First-principles data

crystal & symmetry & theory & result \\
\hline
Sm₃Ga & Pm3̄m & r2SCAN & E_hull 87 meV/atom \\
TaNbMn₂ & P4/mmm & r2SCAN & E_hull 32 meV/atom \\
TiMnCo & Imma & r2SCAN & E_hull 53 meV/atom \\
BaFeN2 & C2/c & r2SCAN & E_hull 43 meV/atom \\
BaN & P1̄ & r2SCAN+rVV10 & E_hull 49 meV/atom; atomization energy per atom 4.17 eV per atom; density of states at the Fermi level 0.52 per eV per atom; bare linear specific-heat coefficient γb 2.46 mJ/(mol K²); theoretical density 4.29 g cm⁻³ \\
Rb₃BiF₇ & Cm & r2SCAN & E_hull 43 meV/atom; atomization energy per atom 3.65 eV per atom; theoretical density 4.41 g cm⁻³; ΔEf with SOC -2.625 eV per atom \\
YBiSe & P4/nmm & r2SCAN+rVV10 & E_hull 58 meV/atom \\
Rb₂NaUTe₄ & P2/m & r2SCAN+rVV10 & E_hull 57 meV/atom \\
BaBiF6 & P42/mcm & r2SCAN & E_hull 104 meV/atom; atomization energy per atom 4.14 eV per atom; ΔEf with SOC -2.869 eV per atom \\
Fe3(AsO4)2(O2)4 & P-1 & r2SCAN+U & E_hull 151 meV/atom; theoretical density 3.69 g cm⁻³ \\
Ba₆Sn₂P & P2₁/c & r2SCAN & E_hull 40 meV/atom; atomization energy per atom 3.28 eV per atom; ΔEf with SOC -0.821 eV per atom \\
In₄SnBi & Pmma & r2SCAN & E_hull 53 meV/atom \\